We ran DFT-PBE on WTiO4 [Cmmm] and found that its ΔHf is -2.4 eV per atom.
When Cd2MgSe3 [P3m1] (+4.5% uniaxial deformation along [1-100], cell otherwise fixed) is calculated with PET-OMAD-S (machine-learned potential), the elastic strain energy is 12.11 meV per atom and the uniaxial stress σ (positive in tension) is 3.111 GPa.
We ran r2SCAN+D3(BJ) on H2O [P42nm] and found that its unit-cell edge length a is 3.349 Å, its lattice parameter c is 3.157 Å, its theoretical density is 1.689 g/cc and its average nearest-neighbor distance is 0.984 Å. As measured, H2O (ice Ih, P63/mmc) has a density of 0.91 g/cm³.
When Na2ZnHfO4 [C2/m] ([010]–[100] shear strain: +1.2%) is calculated with DFT-PBEsol, the lowest zone-center optical phonon frequency (negative if imaginary) is 102.8 1/cm.
We ran rev-vdW-DF2 on HfZr2TiO8 [I-42m] and found that its calculated minimum direct band gap is 3.561 eV.
When A15 V3Al (NM calculation) is calculated with DFT-PBE, the DOS near EF (about ±0.2 eV) is 1.953 states/eV per atom and the energy difference E − EFM (reference initialized as FM) is 1.95 meV per V atom.
We ran DFT-PBE on an atomically thin sheet of MoReS4 (uniaxial Δa/a0 = +1%, with a the shortest lattice vector) and found that its DOS near EF (about ±0.2 eV) is 0.530 states/eV per atom, its elastic strain energy is 0.824 meV per atom and its 2D uniaxial stress σ (positive in tension) is 0.679 N/m.
We ran DFT-PBE on Au4PbBi [F-43m] (-1.6% biaxial strain in the (001) plane) and found that its theoretical density is 15.02 g/cc, its average nearest-neighbor distance is 2.991 Å, its smallest first-neighbour distance of gold is 2.823 Å, its distance from Au to its farthest first-shell neighbor is 2.888 Å and its strain perpendicular to the (001) plane is 2.676 %.
When A15 Nb3Al [Pm-3n] ((110) in-plane biaxial strain of +1%, no out-of-plane cell relaxation) is calculated with DFT-r2SCAN (remark: doubtful), the elastic strain energy is 1.492 meV per atom.
When SC16 GaAs is calculated with DFT-PBEsol, the bulk modulus is 68 GPa. As measured, GaAs (phase not stated) has a bulk modulus of 75.5 GPa (298 K, cubic, from single-crystal elastic constants).
We ran DFT-PBEsol on Te [Pm-3m] (-3% uniaxial deformation along [110], cell otherwise fixed) and found that its DOS near EF (about ±0.2 eV) is 0.546 states/eV per atom, its average Fermi velocity is 15.71 10⁵ m/s and its uniaxial stress σ (positive in tension) is -2.258 GPa.
When TiMoN2 [P-3m1] (+1.5% biaxial strain parallel to (0001)) is calculated with DFT-PBE, the average volume per atom is 10 A^3/atom.